We ran r2SCAN+rVV10//rev-vdW-DF2 on the reaction Ni(Me-amd)2(g) + 8 N2O(g) → Ni(s) + 4 CO2(g) + 4 HCN(g) + 7 H2(g) + 8 N2(g) (Me-amd: N,N'-dimethylacetamidinate) (remark: this method missed its lab check, putting depositions too far uphill) and found that its E_elec(products) − E_elec(reactants) is -11.23 eV, its Gibbs reaction energy at 200 °C, all gases at 1 bar each is -22.46 eV, its Gibbs reaction energy at 300 °C, all gases at 1 bar each is -24.37 eV and its Gibbs reaction energy at 400 °C, all gases at 1 bar each is -26.31 eV.
We ran PBE0-D3(BJ)/SMD//B3LYP-D4 with no outer waters on the aqueous conversion of [Fe(C4H14N3)(OH)(H2O)3]³⁺ (octahedral, sextet, ligand bound by 2 amine N, protonated at amine N) to [Fe(C4H15N3)(OH)2(H2O)3]³⁺ (octahedral, sextet, ligand bound by 1 amine N, protonated at amine N ×2) (balanced by liquid water; ligand, in any protonation state: diethylenetriamine) (remark: not checked against measurements) and found that its standard-state Gibbs free energy change (25 °C) is -6.8 kJ/mol.
When the band of the O-H stretch of OH bonded to Hf (one mode per cell) at the reacting site before the step O-H* + SiCl4 → O-SiCl3* + HCl on OH-covered monoclinic HfO2(-111) (2.3 terminal OH nm⁻², 2.3 bridging OH nm⁻²) (slab model with a cell area of 1.3 nm²) is calculated with DFT (PBEsol), the mean bond distance of the stretching bonds is 0.972 Å.
When polar orthorhombic (Pca21) Hf0.5Zr0.5O2 with Sc on 12.5% of the cation sites and W on 6.25% of the cation sites (stress-free, one quasi-random Hf13Zr13Sc4W2O64 cell, uniform polarization reversal with the polar and spacer layers swapping roles) is calculated with DFT (PBEsol) (remark: not checked against measurements; another path to the same state is lower), the transition-state energy for polarization switching, relative to the initial polar state is 61.0 meV per formula unit.
We ran rev-vdW-DF2 on COH adsorbed on Al-terminated D023-ZrAl3(110) and found that its Bader charge on the adsorbate (net) is -2.17 e, its work function change upon adsorption at one adsorbate per 1.47 nm² is -0.10 eV and its highest adsorbate normal-mode frequency (harmonic approximation) is 3385 cm-1.
We ran r2SCAN+rVV10//rev-vdW-DF2 on the reaction NiCp(NO)(g) + 6/5 SiH3Cl(g) → NiSi(s) + 4/5 CpH(g) + 1/5 SiCl2(g) + CO(g) + 4/5 HCl(g) + NH3(g) (remark: this method missed its lab check, putting depositions too far uphill) and found that its E_elec(products) − E_elec(reactants) is -2.09 eV, its Gibbs reaction energy at 200 °C, all gases at 1 bar each is -3.07 eV, its Gibbs reaction energy at 300 °C, all gases at 1 bar each is -3.30 eV and its Gibbs reaction energy at 400 °C, all gases at 1 bar each is -3.52 eV.
We ran DFT (r2SCAN) on a Ga atom (bonded to 4 O at 1.79 to 1.92 Å) in a-InGaZnO (In:Ga:Zn = 4:1:1) (defect-free, melt-quenched sample 6) (remark: such values missed their lab check; a learned potential made the glass; the sign means little, as η is near 1) and found that its ⁷¹Ga quadrupolar coupling constant C_Q is -19.3 MHz and its electric field gradient asymmetry parameter is 1.
We ran RPBE at r2SCAN's lattice on the (P_N–N_i) defect complex in GaN (charge +1, C1 symmetry, local vibrational mode: the 3rd highest of 6 found about its light atoms) (remark: may lie within the host's longitudinal optical band) and found that its harmonic vibrational wavenumber is 739 cm-1.
When interstitial H in non-crystalline In-Si oxide of metal ratio In:Si = 5:1 (site mean, E_F set to the CBM, μ = ½E(H2)) is calculated with hybrid DFT (HSE06) (remark: a learned potential made the glass; not checked against measurements; some of its traps are shallow in r2SCAN, and may ionise in a larger cell), the E_f (q = -1) is 0.45 eV.
When the Sc_Nb defect in Al3Nb in #139 is calculated with DFT (r2SCAN), the Bader charge on Sc is 1.17 e, the Sc magnetic moment is 0 Bohr magnetons, the relaxation volume ΔV_rel is 6.1 Å³ and the shortest scandium-aluminum distance is 2.74 Å.
We ran HSE06-D3(BJ)//r2SCAN+rVV10 on the reaction Cu* + Cl* + H(Me2amd)(g) → Cu vacancy + Cu(Me2amd)(g) + HCl(g) (Me2amd = N,N'-dimethylacetamidinate) at a top Cu atom (originally bonded to 3 Cl) on CuCl(110) slab (in-plane supercell area: 1.60 nm2) (remark: r2SCAN+rVV10 missed its lab check on which materials etch; the whole slab distorted, so it may not be the real surface) and found that its energy change of the overall reaction per etched atom is 3.95 eV.
When a surface Ta atom (bonded to H and 10 Ta, and to 2 C of the adsorbate; 0.1 Å above the adsorbate-free surface's top heavy atom; one of 2 alike) beside reacted GaEt3 (split into C2H5Ga (on Ta), C2H5 (on Ta), C2H4 (on Ta) and H (on Ta)) on bare Ta(110) slab (surface coverage 0.81 nm⁻²) is calculated with RPBE ΔSCF on r2SCAN+rVV10 geometries (remark: its lab check passed, but had no case like this; other products may be lower), the Ta 4f7/2 binding energy (referenced to the Fermi level, calibrated to one measured line) is 22.00 eV and the Ta 4f7/2 core-level shift with respect to the substrate line is 0.44 eV.
When Pt substituting for Ag at the (111) coherent twin boundary in Ag in #225 is calculated with r2SCAN (VASP) (remark: not checked against measurements), the segregation energy at the site closest to the fault plane (negative = bound) is 0.017 eV and the E_seg at the most stable site near the fault, negative for binding is 0.010 eV.
When the (Pt_Si–Se_Si) defect complex in Si (charge +1, spin 1/2, about C1 symmetry, nucleus: Si with 4 Si at 2.35 to 2.38 Å, 3.85 Å from the atom with the most spin) is calculated with hybrid DFT (HSE06) (remark: sensitive to the k-mesh; rough, as it's sensitive to the k-mesh; the isotropic part lacks core polarization), the smallest-magnitude principal value of the ²⁹Si hyperfine tensor is -28.9 MHz, the ²⁹Si hyperfine parameter A_2 (principal values ordered by magnitude) is -30.1 MHz and the ²⁹Si principal hyperfine coupling constant of largest magnitude is -42.6 MHz.
When inward diffusion of O at the Si/Ti-terminated C54-TiSi2(131) surface (axes a < b < c, the most weakly bound atom of an adsorbed layer of 9.5 O atoms/nm² (7 per cell), with the others left on the surface, from its most stable site on the surface to that up to 2.15 Å deep) is calculated with BEEF-vdW + harmonic transition-state theory on rescaled rev-vdW-DF2 geometries and vibrations (remark: not checked against measurements), the log10 k (k in s⁻¹) at 200 °C is 2.8, the log10 k (k in s⁻¹) at 300 °C is 4.6 and the log10 k (k in s⁻¹) at 400 °C is 5.8.
When an added Zn atom (bonded to 4 O at 1.89 to 2.24 Å; 0.2 Å into the amorphous InGaZn4O7 from the interface) at Zn on Al's site (charge -1; 0.2 Å into the amorphous InGaZn4O7 from the interface) in a stack of bilayer of a-Al2O3 on top of a-InGaZn4O7 is calculated with r2SCAN ΔSCF on HSE06 geometries (remark: atoms' shifts narrowly missed their lab check; one small model of the interface), the ΔE_B(Zn 2p) referenced to the average line position inside the a-InGaZn4O7 layer without the defect is -0.53 eV.
We ran hybrid DFT (HSE06) on the (Ga_Sn–V_O) defect complex in rutile SnO2 (charge +2, spin 1/2, about Cs symmetry, nucleus: Sn with 6 O at 2.02 to 2.21 Å, 2.21 Å from the atom with the most spin) (remark: the isotropic part lacks core polarization) and found that its a_iso(¹¹⁹Sn) is 98.7 MHz and its anisotropic ¹¹⁹Sn hyperfine coupling constant b (A∥ = a + 2b) is 4.71 MHz.
When the SnSe2 monolayer supported on a polar α-In2Se3-like Al2Se3 monolayer (1×1 on 1×1 supercell, polar layer strained to match, polarization pointing away from SnSe2, which sits on the sixfold-coordinated side) is calculated with rev-vdW-DF2 (remark: not checked against measurements), the valence band offset (VBO) of SnSe2 measured upward from the polar layer's valence band edge is 0.700 eV, the valence band maximum of SnSe2 relative to the vacuum level below the polar layer is -4.399 eV, the conduction band offset of SnSe2 relative to the polar layer is -0.169 eV and the E_C of SnSe2 relative to E_vac on the polar-layer side of the stack is -3.672 eV.
When the gas-phase formation of Zr(OH)3F and HF from Zr(OH)2F2 and H2O by protonolysis is calculated with ωB97X-D3(BJ), the Zr–F bond distance (reacting bond, first reactant) is 1.92 Å, the Mayer bond order in reactant 1 of the Zr–F bond involved in the reaction is 0.88, the net charge on the Zr atom in reactant 1 by Hirshfeld partitioning is 0.96 e, the length of the reacting H–O bond in the second reactant is 0.96 Å and the Mayer bond order of the reacting H-O bond in the second reactant is 1.00.
When an isolated W adatom at a close-packed step edge of V(110) is calculated with DFT (PBEsol) (remark: the same calculation in r2SCAN+rVV10 missed its lab check on metal adatoms; one such structure, met by chance), the free-atom-referenced adsorption energy once the atom has entered or restructured the surface is -8.670 eV.
When P on Si's site next to interstitial F in zinc-blende SiGe in F-43m (an ordered alloy, charge 0, Cs symmetry, local vibrational mode: the 6th highest of 7, in a phonon gap) is calculated with DFT (r2SCAN), the fractional contribution of the defect's fluorine atom to the kinetic energy of the mode is 0.57, the fraction of the mode's kinetic energy on a Si atom 1.83 Å from the defect's F atom is 0.12, the fractional contribution of a nearby germanium atom to the kinetic energy of the mode (greater of 2 such contributions) is 0.06, the fraction of the mode's kinetic energy on a Ge atom 2.46 Å from the defect's P atom is 0.05, the fractional contribution of a nearby germanium atom to the kinetic energy of the mode (lesser of 2 such contributions) is 0.03 and the tilt of the defect F atom's oscillation direction away from ⟨100⟩ is 13 °.
We ran PBE0-D3(BJ) on r2SCAN+rVV10 geometries on the reaction Hf-N + H2 → Hf-H + H-N of one molecule with one Hf-N bond in amorphous Hf2Si2O5N2 (at one 2.05 Å bond picked for a low transition state, with the attacked Hf bonded to 4 O and 1 N, and the leaving N to 1 Si and 2 Hf at angles of 99° and 122° to the bond) (remark: barely checked against measurements; a learned potential made the glass; probably about 0.2 eV too low, to judge by coupled cluster on molecules; the search is unsure in glasses with a metal; the attacked bond doesn't fully break) and found that its TS energy (relative to the isolated molecule and bare glass) is 0.59 eV and its reaction barrier measured from the molecule's most stable state beside the bond is 0.23 eV.
We ran r2SCAN ΔSCF on the (F_O–N_O) defect complex in bixbyite Sc2O3 (charge 0, atom: Sc with 1 N at 2.03 Å, 4 O at 2.03 to 2.21 Å and 1 F at 2.33 Å, 2.0 Å from the defect) (remark: such values missed their lab check, which had only other elements) and found that its Sc 2p core-level shift relative to the same site in the perfect crystal is -0.56 eV, its Sc 2p binding energy minus its site-averaged value in the defect-free lattice is -0.59 eV, its Sc 2p initial-state CLS vs. the equivalent site in defect-free bulk is -0.33 eV and its final-state term of the Sc 2p CLS (referenced to the equivalent site in the defect-free bulk) is -0.23 eV.
We ran DD-r2SCAN on the Ga_Si defect in 3C-SiC (spin-polarized, total moment 1 μB at charge state 0 and 0 μB at charge state -1) and found that its configuration-coordinate difference ΔQ between the q = 0 and q = -1 equilibrium geometries is 0.91 amu^½ Å and its largest atomic displacement between the 0 and -1 charge states is 0.08 Å.